amorphous In-Ga-Zn-O (In:Ga:Zn = 4:2:3), In atom (neighbours O at 2.06, 2.06, 2.07 and 2.07 Å; nearest metal Ga at 3.18 Å; 4.78 Å from the defect) at an O vacancy (charge +1; the missing O was bonded to 1 In, 1 Ga and 1 Zn; nearest metals Ga at 1.9 Å, Zn at 2.3 Å, In at 2.6 Å, Zn at 3.0 Å and In at 3.5 Å) | r2SCAN (remark: a learned potential made the glass; it may ionize in a larger cell; this form is never the stable one in HSE06) | net s spin on the atom (in its PAW sphere) 0.005 electrons | net p spin on the atom (in its PAW sphere) 0.001 electrons | net d spin on the atom (in its PAW sphere) 0.000 electrons
amorphous oxide of Ga and Zn in the atomic ratio 2:1, H atom (neighbours Zn at 1.71 Å (which has 4 O), Ga at 1.91 Å (5 O); nearest O at 2.35 and 2.36 Å) with the most spin in its sphere at interstitial H (charge 0; as H on metal; nearest metals Zn at 1.7 Å, Ga at 1.9 Å, Ga at 2.6 Å, Zn at 2.8 Å and Ga at 3.4 Å) | HSE06 on r2SCAN geometries (remark: a learned potential made the glass; the structure isn't a minimum in HSE06; this form is never the stable one in HSE06) | net s spin on the atom (in its PAW sphere) 0.259 electrons
amorphous In-Zn oxide (In:Zn = 1:2), In atom (neighbours O at 2.11, 2.14, 2.14, 2.17 and 2.27 Å; H at 2.18 Å; nearest metal Zn at 3.03 Å; 2.18 Å from the defect) at interstitial H (charge 0; as H on metal; nearest metals Zn at 1.7 Å, In at 2.2 Å, Zn at 2.3 Å, Zn at 2.7 Å and In at 3.2 Å) | r2SCAN (remark: a learned potential made the glass; the structure isn't a minimum in HSE06; this form is never the stable one in HSE06) | net s spin on the atom (in its PAW sphere) -0.006 electrons | net p spin on the atom (in its PAW sphere) -0.005 electrons | net d spin on the atom (in its PAW sphere) 0.006 electrons
amorphous In-Ga-Zn oxide (In:Ga:Zn = 4:1:1), In atom (neighbours O at 2.07, 2.11, 2.16, 2.20 and 2.46 Å; nearest metal In at 3.05 Å; 2.33 Å from the defect) at an O vacancy (charge +1; the missing O was bonded to 4 In; nearest metals In at 2.2 Å, In at 2.3 Å, In at 2.5 Å, In at 2.7 Å and Ga at 3.3 Å) | LAK on r2SCAN geometries (remark: a learned potential made the glass; it may ionize in a larger cell; this form is never the stable one in HSE06) | net s spin on the atom (in its PAW sphere) 0.045 electrons | net p spin on the atom (in its PAW sphere) 0.032 electrons | net d spin on the atom (in its PAW sphere) 0.007 electrons
amorphous In-Ga-Zn-O (In:Ga:Zn = 1:2:1), O atom (neighbours Ga at 1.86 Å (which has 4 O), Ga at 1.88 Å (4 O), Zn at 2.11 Å (4 O); 2.43 Å from the defect) at interstitial H (charge 0; as H on metal; nearest metals Zn at 1.8 Å, Ga at 2.5 Å, Ga at 2.9 Å, Ga at 3.0 Å and Ga at 3.1 Å) | LAK on r2SCAN geometries (remark: a learned potential made the glass; this form is never the stable one in HSE06) | net s spin on the atom (in its PAW sphere) 0.005 electrons | net p spin on the atom (in its PAW sphere) 0.067 electrons
glassy InGaZnO₄, Zn atom (neighbours O at 1.90, 1.94, 2.10 and 2.17 Å; nearest metal Zn at 2.65 Å; 2.21 Å from the defect) at an O vacancy (charge +1; the missing O was bonded to 1 In, 1 Ga and 2 Zn; nearest metals Ga at 1.9 Å, Zn at 2.2 Å, Zn at 2.3 Å, In at 2.5 Å and Zn at 3.3 Å) | r2SCAN (remark: a learned potential made the glass; it may ionize in a larger cell; this form is never the stable one in HSE06) | net s spin on the atom (in its PAW sphere) 0.004 electrons | net p spin on the atom (in its PAW sphere) 0.004 electrons | net d spin on the atom (in its PAW sphere) 0.009 electrons
glassy Ga₂O₃, H atom (nearest O at 0.978 and 2.61 Å; its O has Ga at 1.89 Å (which has 4 O), Ga at 2.11 Å (5 O)) at interstitial H (charge 0; as a hydroxyl; nearest metals Ga at 2.4 Å, Ga at 2.6 Å, Ga at 2.6 Å, Ga at 3.2 Å and Ga at 3.2 Å) | LAK on r2SCAN geometries (remark: a learned potential made the glass; this form is never the stable one in HSE06) | net s spin on the atom (in its PAW sphere) -0.004 electrons
amorphous In-Ga-Zn-O (In:Ga:Zn = 3:1:1), In atom (neighbours O at 2.08, 2.09, 2.24 and 2.37 Å; nearest metal Ga at 3.11 Å; 1.89 Å from the defect) with the most spin in its sphere at an O vacancy (charge +1; the missing O was bonded to 3 In and 1 Ga; nearest metals In at 1.9 Å, Ga at 2.0 Å, In at 2.7 Å, In at 2.7 Å and In at 3.6 Å) | r2SCAN (remark: a learned potential made the glass; this form is never the stable one in HSE06) | net s spin on the atom (in its PAW sphere) 0.076 electrons | net p spin on the atom (in its PAW sphere) 0.066 electrons | net d spin on the atom (in its PAW sphere) 0.007 electrons